First-principles data

| compound | space group | system | measured | functional | result |
|---|---|---|---|---|---|
| B20 RhSn | - | at 4.5 GPa | RhSn (FeSi type (B20), P213) at ambient pressure: a = 5.12 Å | r²SCAN | unit-cell parameter a 5.116 angstrom; density 10.99 g/cm^3; average distance from each atom to its closest neighbor 2.683 angstrom; min. Sn–1NN distance 2.683 angstrom; longest Sn bond length in the first coordination shell 3.172 angstrom; dilatation ΔV/V -2.543 % |
| Zr₄Pt₂NiPd | Pm | -0.8% biaxial strain in the (001) plane | - | r²SCAN | unit-cell parameter a 5.350 angstrom; cell parameter along the b axis 4.270 angstrom; unit-cell edge length c 6.458 angstrom; density 10.36 g/cm^3; average distance from each atom to its closest neighbor 2.727 angstrom; min. Pt–1NN distance 2.732 angstrom |
| YZr₂Rh₄Zn | R-3m | - | - | r²SCAN | unit-cell parameter a 4.560 angstrom; unit-cell edge length c 22.84 angstrom; density 9.063 g/cm^3; average distance from each atom to its closest neighbor 2.714 angstrom |
| Cs₄Au₂AsP | Amm2 | - | - | HSE | unit-cell parameter a 6.837 angstrom; cell parameter along the b axis 11.07 angstrom; unit-cell edge length c 7.767 angstrom; density 5.827 g/cm^3; average distance from each atom to its closest neighbor 3.054 angstrom; min. As–1NN distance 2.512 angstrom |
| beta-stannous sulfide | - | - | SnS (orthorhombic, Pnma): density = 5.22 g/cm³ (298 K) | r²SCAN | unit-cell parameter a 4.086 angstrom; cell parameter along the b axis 11.80 angstrom; unit-cell edge length c 4.089 angstrom; density 5.076 g/cm^3; average distance from each atom to its closest neighbor 2.571 angstrom; min. Sn–1NN distance 2.571 angstrom |
| Au2AgPd7Sn2 | Cm | - | - | r²SCAN | unit-cell parameter a 6.102 angstrom; cell parameter along the b axis 9.118 angstrom; unit-cell edge length c 7.255 angstrom; density 12.49 g/cm^3; average distance from each atom to its closest neighbor 2.775 angstrom; lattice parameter β (conventional cell) 102.1 deg |
| In₄AlN₄Sb | R3m | -1% biaxial strain in the (0001) plane | - | r²SCAN | unit-cell parameter a 3.346 angstrom; unit-cell edge length c 53.86 angstrom; density 6.334 g/cm^3; average distance from each atom to its closest neighbor 2.139 angstrom; min. Al–1NN distance 1.857 angstrom; longest Al bond length in the first coordination shell 2.004 angstrom |
| tetragonal SnTiO3 | P4mm | - | - | GGA-PBEsol | unit-cell parameter a 3.795 angstrom; unit-cell edge length c 4.487 angstrom; density 5.513 g/cm^3; average distance from each atom to its closest neighbor 1.953 angstrom; shortest interatomic distance involving Sn 2.357 angstrom |
| Pd2AuTl | Fm-3m | - | - | r²SCAN | unit-cell parameter a 6.526 angstrom; density 14.68 g/cm^3; average distance from each atom to its closest neighbor 2.826 angstrom |
| GaInAl₂N₄ | C2/m | +0.75% uniaxial strain along [001] | - | HSE | unit-cell parameter a 9.974 angstrom; cell parameter along the b axis 2.985 angstrom; unit-cell edge length c 5.261 angstrom; density 6.336 g/cm^3; average distance from each atom to its closest neighbor 2.055 angstrom; min. Al–1NN distance 2.008 angstrom |
| BaCaCu8P4 | C2/m | +1.5% biaxial strain in the (100) plane | - | r²SCAN | unit-cell parameter a 7.819 angstrom; cell parameter along the b axis 8.113 angstrom; unit-cell edge length c 7.659 angstrom; density 5.747 g/cm^3; average distance from each atom to its closest neighbor 2.427 angstrom; min. Ba–1NN distance 3.295 angstrom |
| NaLa2TaO6 | P21/c | +0.8% biaxial strain in the (100) plane | - | r²SCAN | unit-cell parameter a 5.676 angstrom; cell parameter along the b axis 6.019 angstrom; unit-cell edge length c 9.958 angstrom; density 6.849 g/cm^3; average distance from each atom to its closest neighbor 2.106 angstrom; min. La–1NN distance 2.372 angstrom |
| Zr3SnSe6Te2 | P1 | at 2 GPa | - | r2SCAN+D3(BJ) | unit-cell parameter a 6.641 angstrom; cell parameter along the b axis 7.659 angstrom; unit-cell edge length c 7.611 angstrom; density 5.886 g/cm^3; average distance from each atom to its closest neighbor 2.684 angstrom; min. Se–1NN distance 2.611 angstrom |
| face-centered cubic wolfram | - | - | W (bcc, Im-3m): density = 19.3 g/cm³ (wire); W (γ (fcc, A1), Fm-3m): a = 4.13 Å (film, 298 K) | GGA-PBEsol | unit-cell parameter a 4.001 angstrom; density 19.07 g/cm^3; average distance from each atom to its closest neighbor 2.829 angstrom |
| GaBiSe₂Te | P3m1 | +1.6% biaxial strain in the (0001) plane | - | r2SCAN+D3(BJ) | unit-cell parameter a 4.027 angstrom; unit-cell edge length c 9.748 angstrom; density 6.842 g/cm^3; average distance from each atom to its closest neighbor 2.798 angstrom; min. Ga–1NN distance 2.599 angstrom; longest Ga bond length in the first coordination shell 2.829 angstrom |
| Ni₂Cu₄Al | R3m | -0.8% biaxial strain in the (0001) plane | - | GGA-PBEsol | unit-cell parameter a 2.540 angstrom; unit-cell edge length c 42.57 angstrom; density 8.347 g/cm^3; average distance from each atom to its closest neighbor 2.483 angstrom; min. Al–1NN distance 2.433 angstrom; longest Al bond length in the first coordination shell 2.568 angstrom |